First-principles data

crystal & space group & theory & result & measured \\
\hline
monoclinic ZrO2 & - & HSE06 with independent particles & Abbe value based on the HSE06 electronic structure 41.7; HSE06 high-frequency dielectric constant in the independent-particle approximation 4.27; linear absorption coefficient at a wavelength of 248 nm from HSE06 hybrid-functional bands 0 per μm & ZrO2 (phase not stated): electronic permittivity = 4.8 (from refractive index squared) \\
Ca2TmNbO6 & Imm2 & HSE06 with independent particles & Abbe value based on the HSE06 electronic structure 33.9; HSE06 high-frequency dielectric constant in the independent-particle approximation 3.68; linear absorption coefficient at a wavelength of 193 nm from HSE06 hybrid-functional bands 55.26 per μm & - \\
Li2Fe3F8 & P-1 & HSE06 with independent particles & Abbe value based on the HSE06 electronic structure 70.1; HSE06 high-frequency dielectric constant in the independent-particle approximation 2.16; linear absorption coefficient at a wavelength of 193 nm from HSE06 hybrid-functional bands 1.68 per μm & - \\
LiScF4 & I41/a & HSE06 with independent particles & Abbe value based on the HSE06 electronic structure 83.4; HSE06 high-frequency dielectric constant in the independent-particle approximation 2.27; linear absorption coefficient at a wavelength of 193 nm from HSE06 hybrid-functional bands 0 per μm & - \\
Tl2FeF5 & P4/mmm & HSE06 with independent particles & Abbe value based on the HSE06 electronic structure 30.7; HSE06 high-frequency dielectric constant in the independent-particle approximation 2.86; linear absorption coefficient at a wavelength of 193 nm from HSE06 hybrid-functional bands 32.53 per μm & - \\
Cs3MnF7 & P4/mbm & HSE06 with independent particles & Abbe value based on the HSE06 electronic structure 51.1; HSE06 high-frequency dielectric constant in the independent-particle approximation 2.38; linear absorption coefficient at a wavelength of 193 nm from HSE06 hybrid-functional bands 15.92 per μm & - \\
RbCuO2 & Cmcm & HSE06 with independent particles & Abbe value based on the HSE06 electronic structure 9.6; HSE06 high-frequency dielectric constant in the independent-particle approximation 3.44 & - \\
delafossite CuScO2 & R-3m & HSE06 with independent particles & Abbe value based on the HSE06 electronic structure 16.2; HSE06 high-frequency dielectric constant in the independent-particle approximation 4.36; linear absorption coefficient at a wavelength of 193 nm from HSE06 hybrid-functional bands 51.88 per μm & - \\